{"compound": "cubic In₂O₃", "system": "defect pair of aluminum at the indium position and zinc at the indium position (AlIn–ZnIn), charge 0, spin 1/2, on the In site with 6 O at a mean 2.18 Å and the In site with 6 O at a mean 2.19 Å, about C1 symmetry, nucleus: In with 6 O at 2.13 to 2.27 Å, 4.89 Å from the atom with the most spin", "method": "r2SCAN on HSE06 geometries", "remark": "a lower, rearranged state exists", "net spin on the atom (in its Voronoi cell) [electrons]": 0.000}
{"compound": "beta-Si₃N₄", "system": "defect pair of magnesium at the silicon position and an interstitial oxygen atom (Mg_Si–Oᵢ), charge -1, spin 1/2, about Cs symmetry, nucleus: Si with 4 N at 1.71 to 1.79 Å, 2.5 Å from the atom with the most spin, mean of 2 alike", "method": "PBEsol on HSE06 geometries", "net spin on the atom (in its Voronoi cell) [electrons]": 0.010}
{"compound": "rutile (TiO₂)", "system": "technetium at the titanium position (TcTi), charge +2, spin 1/2, about C2 symmetry, nucleus: Ti with 6 O at 1.87 to 2.04 Å, 3.04 Å from the atom with the most spin, mean of 2 alike", "method": "HSE06", "net spin on the atom (in its Voronoi cell) [electrons]": 0.008, "net s spin on the atom (in its PAW sphere) [electrons]": 0.003, "net p spin on the atom (in its PAW sphere) [electrons]": 0.004, "net d spin on the atom (in its PAW sphere) [electrons]": 0.004}
{"compound": "HfZrO₄", "space_group": "Pc", "system": "defect pair of strontium at the hafnium position and strontium at the hafnium position (SrHf–SrHf), polar orthorhombic phase, Hf and Zr in alternate (001) planes, charge -1, spin 1/2, about C1 symmetry, nucleus: Hf with 7 O at 2.04 to 2.28 Å, 3.11 Å from the atom with the most spin", "method": "r2SCAN on HSE06 geometries", "remark": "this charge is never the stable one", "net spin on the atom (in its Voronoi cell) [electrons]": -0.004}
{"compound": "monoclinic HfO2", "space_group": "P21/c", "system": "Sr on Hf's site, charge -1, spin 1/2, about C1 symmetry, nucleus: Hf with 7 O at 2.03 to 2.28 Å, 3.89 Å from the atom with the most spin", "method": "DD-PBE0 on HSE06 geometries", "remark": "this charge is never the stable one", "net spin on the atom (in its Voronoi cell) [electrons]": 0.006}
{"compound": "4H-SiC", "space_group": "P6₃mc", "system": "platinum at the silicon position (PtSi), 4H polytype, charge -1, spin 3/2, on the hexagonal site of Si, about C3v symmetry, nucleus: Si with 4 C at 1.84 to 1.90 Å, 3.09 Å from the atom with the most spin, mean of 6 alike", "method": "PBEsol on HSE06 geometries", "net spin on the atom (in its Voronoi cell) [electrons]": 0.036}
{"compound": "diamond cubic Si", "space_group": "Fd-3m", "system": "Zn on Si's site next to interstitial Ni, charge -1, spin 1/2, about Cs symmetry, nucleus: Si with 4 Si at 2.36 Å, 8.01 Å from the atom with the most spin, mean of 2 alike", "method": "DD-PBE0 on HSE06 geometries", "net spin on the atom (in its Voronoi cell) [electrons]": 0.012}
{"compound": "rutile SnO₂", "space_group": "P4₂/mnm", "system": "defect pair of fluorine at the oxygen position and gallium at the tin position (FO–GaSn), charge +1, spin 1/2, about Cs symmetry, nucleus: Sn with 6 O at 2.01 to 2.20 Å, 2.2 Å from the atom with the most spin", "method": "PBEsol on HSE06 geometries", "net spin on the atom (in its Voronoi cell) [electrons]": -0.005}
{"compound": "zircon-type HfSiO₄", "system": "defect pair of yttrium at the hafnium position and yttrium at the hafnium position (YHf–YHf), charge 0, spin 1, about C2h symmetry, nucleus: Hf with 8 O at 2.10 to 2.30 Å, 4.14 Å from the atom with the most spin, mean of 2 alike", "method": "DD-PBE0 on HSE06 geometries", "net spin on the atom (in its Voronoi cell) [electrons]": 0.000}
{"compound": "cubic GaAs", "system": "interstitial tantalum atom (Taᵢ), charge +1, spin 1, about C3v symmetry, nucleus: Ga with 4 As at 2.44 to 2.48 Å, 4.75 Å from the atom with the most spin, mean of 3 alike", "method": "PBEsol on HSE06 geometries", "net spin on the atom (in its Voronoi cell) [electrons]": 0.008}
{"compound": "baddeleyite (ZrO₂)", "system": "defect pair of magnesium at the zirconium position and silicon at the zirconium position (MgZr–SiZr), charge -1, spin 1/2, about C1 symmetry, nucleus: Si with 4 O at 1.60 to 1.68 Å, part of the defect, 3.28 Å from the atom with the most spin", "method": "r2SCAN on HSE06 geometries", "remark": "this charge is never the stable one", "net spin on the atom (in its Voronoi cell) [electrons]": -0.001}
{"compound": "β-Ga2O3", "space_group": "C2/m", "system": "In on Ga's site next to Zn on Ga's site, charge 0, spin 1/2, on the Ga site with 4 O at a mean 1.84 Å and the Ga site with 6 O at a mean 2.00 Å, about Cs symmetry, nucleus: Ga with 4 O at 1.83 to 1.87 Å, 4.44 Å from the atom with the most spin, mean of 2 alike", "method": "HSE06", "net spin on the atom (in its Voronoi cell) [electrons]": 0.000, "net p spin on the atom (in its PAW sphere) [electrons]": 0.001, "net d spin on the atom (in its PAW sphere) [electrons]": 0.001}
{"compound": "zinc-blende SiGe", "system": "yttrium at the silicon position (YSi), an ordered alloy, charge 0, spin 1/2, about Cs symmetry, nucleus: Si with 4 Ge at 2.38 to 2.41 Å, 5.28 Å from the atom with the most spin, mean of 2 alike", "method": "DD-PBE0 on HSE06 geometries", "remark": "sensitive to the k-mesh", "net spin on the atom (in its Voronoi cell) [electrons]": 0.007}
{"compound": "wurtzite AlN", "space_group": "P6₃mc", "system": "defect pair of zirconium at the aluminum position and the aluminum vacancy (ZrAl–VAl), charge 0, spin 1, about Cs symmetry, nucleus: Zr with 5 N at 1.95 to 2.57 Å, part of the defect, 4.27 Å from the atom with the most spin", "method": "DD-PBE0 on HSE06 geometries", "net spin on the atom (in its Voronoi cell) [electrons]": 0.004}
{"compound": "C", "space_group": "Fd3̄m", "system": "iron substitutional (FeC), charge +1, spin 1/2, about D2d symmetry, nucleus: Fe with 4 C at 1.75 Å, part of the defect and with the most spin", "method": "PBEsol on HSE06 geometries", "remark": "not a gapped ground state in this method", "net spin on the atom (in its Voronoi cell) [electrons]": 0.716}
{"compound": "hexagonal La₂O₃", "space_group": "P3̄m1", "system": "defect pair of aluminum at the lanthanum position and yttrium at the lanthanum position (AlLa–YLa), charge +1, spin 1/2, about C1 symmetry, nucleus: La with 7 O at 2.33 to 3.17 Å, 3.17 Å from the atom with the most spin", "method": "PBEsol on HSE06 geometries", "remark": "a lower, rearranged state exists", "net spin on the atom (in its Voronoi cell) [electrons]": 0.000}
{"compound": "B1 MgO", "system": "technetium at the magnesium position (TcMg), charge +1, spin 1, about D4h symmetry, nucleus: Tc with 6 O at 2.05 to 2.12 Å, part of the defect and with the most spin", "method": "DD-PBE0 on HSE06 geometries", "net spin on the atom (in its Voronoi cell) [electrons]": 1.660}
{"compound": "wurtzite GaN", "space_group": "P63mc", "system": "Ca on Ga's site next to Cd on Ga's site, charge -1, spin 1/2, about Cs symmetry, nucleus: Cd with 4 N at 2.15 to 2.18 Å, part of the defect, 2.18 Å from the atom with the most spin", "method": "HSE06", "net spin on the atom (in its Voronoi cell) [electrons]": 0.016, "net s spin on the atom (in its PAW sphere) [electrons]": -0.007, "net d spin on the atom (in its PAW sphere) [electrons]": 0.025, "net f spin on the atom (in its PAW sphere) [electrons]": 0.002}
{"compound": "alpha-Al₂O₃", "space_group": "R3̄c", "system": "tantalum at the aluminum position (TaAl), charge -3, spin 1/2, about C1 symmetry, nucleus: Ta with 6 O at 2.10 to 2.24 Å, part of the defect and with the most spin", "method": "r2SCAN on HSE06 geometries", "remark": "this charge is never the stable one", "net spin on the atom (in its Voronoi cell) [electrons]": 0.650}
{"compound": "cubic Y₂O₃", "system": "defect pair of nitrogen at the oxygen position and silicon at the yttrium position (NO–SiY), charge -1, spin 1/2, on the Y site with 6 O at a mean 2.28 Å, about C1 symmetry, nucleus: Y with 6 O at 2.22 to 2.78 Å, 3.89 Å from the atom with the most spin", "method": "r2SCAN on HSE06 geometries", "remark": "this charge is never the stable one", "net spin on the atom (in its Voronoi cell) [electrons]": 0.214}